DFT results

Compound  Symmetry  Method  Range-separation parameter [Å⁻¹]
Mg18GeSe6S13  #148  a fit to the RPA's screening (on r2SCAN's bands)  1.25
Y6O6(CN2)2Se  P-3m1  a fit to the RPA's screening (on r2SCAN's bands)  1.37
RuSbS  #61  a fit to the RPA's screening (on r2SCAN's bands)  1.40
Sb2O3  Pccn  a fit to the RPA's screening (on r2SCAN's bands)  1.28
IrAsTe  P213  a fit to the RPA's screening (on r2SCAN's bands)  1.38
Mg5Zn14AlO21H20F19  #1  a fit to the RPA's screening (on r2SCAN's bands)  1.43
CaHgO2  R-3m  a fit to the RPA's screening (on r2SCAN's bands)  1.33
Sn5Ag3P6  #121  a fit to the RPA's screening (on r2SCAN's bands)  1.22
Ag4(SO4)Te  P213  a fit to the RPA's screening (on r2SCAN's bands)  1.29
BeZnSi2As4  I-4  a fit to the RPA's screening (on r2SCAN's bands)  1.23
BiPO4  I41/amd  a fit to the RPA's screening (on r2SCAN's bands)  1.36
Sc2IF5  #127  a fit to the RPA's screening (on r2SCAN's bands)  1.21
CdI  #164  a fit to the RPA's screening (on r2SCAN's bands)  1.14
Ca4Li4Sb3As  #31  a fit to the RPA's screening (on r2SCAN's bands)  1.16
Li2Tl2GeS4  C222  a fit to the RPA's screening (on r2SCAN's bands)  1.17
CdCaGe2N4  #82  a fit to the RPA's screening (on r2SCAN's bands)  1.39